Calculated properties

| crystal | space group | system | method | remark | result |
|---|---|---|---|---|---|
| amorphous CaMgSi2O6 network | - | reaction Si-O + NH3 → Si-NH2 + H-O of one molecule with one Si-O bond, on average for 3 bonds taken as representative | r2SCAN+rVV10 | barely checked against measurements; a learned potential made the glass; probably about 0.2 eV too low, to judge by coupled cluster on molecules; the search is unsure in glasses with a metal; includes the molecule's move from another atom, where it may react more easily | activation barrier (from the molecule's lowest state beside the bond) 1.00 eV |
| reaction Ru(acac)3* + H* → Ru(acac)2* + Hacac* on Al-terminated RuAl(100) precovered with 11.2 H per nm² | - | 1.61 nm² cell, Hacac: acetylacetone (enol), acac: acetylacetonate | optB88-vdW//rev-vdW-DF2 | the same calculation in rev-vdW-DF2 missed its lab check on clean surfaces' barriers; the barrier may be far too high, as the path may not begin at the reactant's lowest pose; a lower path, on which other bonds change too, may exist; the clean surface's value is doubtful; only an estimate, as no saddle converged; the clean surface's cell may differ in width; it binds differently on the clean surface | energy of the transition state less that on the clean surface, both relative to the gas 0.75 eV |
| bare monoclinic HfO2(001) | - | surface Hf atom (bonded to 4 O, and to O of the adsorbate; 0.9 Å below the adsorbate-free surface's top heavy atom) beside reacted HCOOH (split into CHO2 (on Hf) and H (on O)), coverage 0.95 per nm² | PBEsol ΔSCF on r2SCAN+rVV10 geometries | its lab check passed, but had no case like this; the surface is metastable, as it has a lower form; its calibration, in a metal, may not carry over; other products may be lower; less sure for a transition metal in a compound | core-level Hf 4f7/2 binding energy (from the vacuum level of the adsorbate-free surface, calibrated to one measured line) 21.91 eV |
| the reaction MoH(Cp)* → MoH* + (Cp)* on Mo/Si-terminated tetragonal MoSi2(110) | - | - | r2SCAN+rVV10//rev-vdW-DF2 | this method puts whole depositions too far uphill | reaction energy (each species adsorbed separately) 2.44 eV |
| one H sitting in an O vacancy of amorphous In-Zn oxide having In:Zn = 5:1 | - | n-type limit (EF at the CBM), references ½O2 and ½H2 | DD-PBE0 | a learned potential made the glass; not checked against measurements; some of its traps are shallow in r2SCAN, and may ionise in a larger cell; at some sites another trap is over 1 eV lower | standard deviation over sites of the formation energy (charge -1) 0.53 eV |
| I2* dissociation into 2 I* on the Al/Ni-terminated NiAl(110) surface | - | - | RPBE//rev-vdW-DF2 | no saddle, as the path falls straight to the products; a reactant or product has no intact minimum | energy of the proposed path's top relative to the gas-phase reactant -0.76 eV |
| MoS2 | - | struck S lattice atom, 2H polytype, bonded to 3 Mo, 150-atom supercell at 0 K, r2SCAN+rVV10 lattice, recoil along [-1 0.24 0.76 0.03], 38° off a bond direction, passing 0.9 Å from the S atom 3.0 Å ahead, single trajectory at 18.8 eV recoil | r2SCAN molecular dynamics | - | kinetic energy of the struck atom (at 39.61 fs) 6.39 eV; kinetic energy of the struck atom (at 58.82 fs) 1.38 eV; kinetic energy of the struck atom (at 91.04 fs) 0.35 eV; kinetic energy of the struck atom (at 134.41 fs) 1.47 eV; kinetic energy of the struck atom (at 200.41 fs) 0.31 eV; kinetic energy of the struck atom (at 295.38 fs) 0.22 eV |
| bare Mo(110) | - | C atom (bonded to 3 H and O; one of 3 alike) of intact adsorbed Si(nPr)(OMe)3, coverage 0.65 per nm² | PBEsol ΔSCF on r2SCAN+rVV10 geometries | not checked against measurements; at best metastable, as a reacted form is lower | core-level C 1s binding-energy shift (relative to C bonded to 3 H and O in gaseous Si(nPr)(OMe)3, a mean over 3 such atoms, after adding the adsorbate-free surface's work function) -0.77 eV |
| 4H-SiC | P63mc | vacancy of Si next to interstitial H, on the hexagonal site of Si, net spin 2 μB at charge -1 and 1 μB at charge -2, in a metastable form at charge -2 | DD-r2SCAN | the spin is unsure | mass-weighted displacement ΔQ between the charge states (-1/-2) 0.86 amu^½ Å; largest displacement of an atom between the charge states (-1/-2) 0.06 Å |
| O vacancy in the near-interface region of amorphous Al2O3 on a single MoS2 layer | - | 2.6 Å from interface 2 in a-Al2O3, coordinated by 3 Al | TASK | one site in one model; a nearby site is lower; a lower state of another sort isn't counted; not converged with the cell's size; a lower structure may be missing; the same calculation in HSE06 missed its lab check | effective correlation energy U (charge +1) 0.41 eV |
| dissociation of adsorbed Hf(CH2) into adsorbed Hf and adsorbed CH2 on Si-terminated HfSi(210) (axes b < c < a) | - | - | RPBE//rev-vdW-DF2 | - | activation barrier from the adsorbed reactant 1.06 eV |
| decomposition of *(CH3)2NNH2 to *N(CH3)2 and *NH2 on CO-modified Ir(111) (CO coverage 7.8 nm⁻²) | - | in-plane cell area 1.03 nm² | harmonic transition-state theory on optB88-vdW//rev-vdW-DF2 | the same calculation in rev-vdW-DF2 missed its lab check on clean surfaces' barriers; the layer rearranges into a higher form than its reference, and a lower one may exist; any barrier to entering the layer is left out; may be too fast, as any rise to the separated fragments isn't counted | log10 of the reaction probability per collision from the gas (300 °C, if the layer doesn't block it) -1.2 |